Calculations on Zn substituting for Ge (Zn_Ge) in rutile germania (charge +1, spin 3/2, about C2h symmetry, nucleus: Zn with 6 O at 1.95 to 2.06 Å, part of the defect, 2.06 Å from the atom with the most spin) with r²SCAN on HSE06 geometries (remark: the isotropic part lacks core polarization) yield an isotropic ⁶⁷Zn hyperfine coupling a of -19.4 MHz and an axial ⁶⁷Zn hyperfine coupling b (A∥ = a + 2b) of -5.37 MHz. With r²SCAN on HSE06 geometries, we obtain for an Ag–N defect pair (Ag_Zn–N_O) in zinc(II) oxide (ZnO) (charge +2, spin 1, about Cs symmetry, nucleus: Zn with 3 O at 1.91 to 1.93 Å and 1 N at 2.05 Å, 2.05 Å from the atom with the most spin) (remark: rough, as it's sensitive to the k-mesh; the isotropic part lacks core polarization) an isotropic ⁶⁷Zn hyperfine coupling a of 4.44 MHz and an axial ⁶⁷Zn hyperfine coupling b (A∥ = a + 2b) of 3.47 MHz. With DD-PBE0 on HSE06 geometries, we obtain for Zn substituting for Sn (Zn_Sn) in rutile stannic oxide (charge -1, spin 1/2, about Cs symmetry, nucleus: Zn with 6 O at 2.01 to 2.28 Å, part of the defect, 2.28 Å from the atom with the most spin) (remark: the isotropic part lacks core polarization) an isotropic ⁶⁷Zn hyperfine coupling a of -4.53 MHz and an axial ⁶⁷Zn hyperfine coupling b (A∥ = a + 2b) of -0.20 MHz. With PBEsol on HSE06 geometries, we obtain for a Zn–Zr defect pair (Zn_In–Zr_In) in bixbyite indium(III) oxide (Ia-3, #206) (charge +1, spin 1/2, on the In site with 6 O at a mean 2.19 Å and the In site with 6 O at a mean 2.19 Å, about C1 symmetry, nucleus: Zn with 5 O at 2.05 to 2.18 Å, part of the defect, 2.67 Å from the atom with the most spin) (remark: the isotropic part lacks core polarization) an isotropic ⁶⁷Zn hyperfine coupling a of -9.92 MHz and an axial ⁶⁷Zn hyperfine coupling b (A∥ = a + 2b) of 2.09 MHz. Calculations on a Fe–Zn defect pair (Fe_Ga–Zn_Ga) in monoclinic gallium(III) oxide (charge 0, spin 2, on the Ga site with 4 O at a mean 1.84 Å and the Ga site with 6 O at a mean 2.00 Å, about C1 symmetry, nucleus: Zn with 4 O at 1.90 to 2.03 Å, part of the defect, 3.37 Å from the atom with the most spin) with r²SCAN on HSE06 geometries (remark: the isotropic part lacks core polarization) yield an isotropic ⁶⁷Zn hyperfine coupling a of 1.12 MHz and an axial ⁶⁷Zn hyperfine coupling b (A∥ = a + 2b) of 0.38 MHz. With r²SCAN on HSE06 geometries, we obtain for a Zn–vacancy defect pair (Zn_Al–V_N) in aluminum nitride (AlN) (charge -1, spin 1/2, about Cs symmetry, nucleus: Zn with 3 N at 2.03 to 2.09 Å, part of the defect, 2.86 Å from the atom with the most spin) (remark: the isotropic part lacks core polarization) an isotropic ⁶⁷Zn hyperfine coupling a of 73.7 MHz and an axial ⁶⁷Zn hyperfine coupling b (A∥ = a + 2b) of 4.80 MHz. Calculations on Re substituting for Ga (Re_Ga) in monoclinic IGZO (InGaZnO4) (P2/m, #10) (Ga and Zn ordered in rows, charge +2, spin 1, about Cs symmetry, nucleus: Zn with 4 O at 1.93 to 2.07 Å, 3.29 Å from the atom with the most spin, mean of 2 alike) with DD-PBE0 on HSE06 geometries (remark: the isotropic part lacks core polarization) yield an isotropic ⁶⁷Zn hyperfine coupling a of 5.27 MHz and an axial ⁶⁷Zn hyperfine coupling b (A∥ = a + 2b) of 0.25 MHz. With PBEsol on HSE06 geometries, we obtain for a Hf–Zn defect pair (Hf_Al–Zn_Al) in corundum (aluminum oxide) (charge +1, spin 1/2, about C1 symmetry, nucleus: Zn with 6 O at 1.91 to 2.19 Å, part of the defect, 1.95 Å from the atom with the most spin) (remark: HSE06, which gave the structure, may spread the hole too far; the isotropic part lacks core polarization) an isotropic ⁶⁷Zn hyperfine coupling a of -27.5 MHz and an axial ⁶⁷Zn hyperfine coupling b (A∥ = a + 2b) of 13.6 MHz.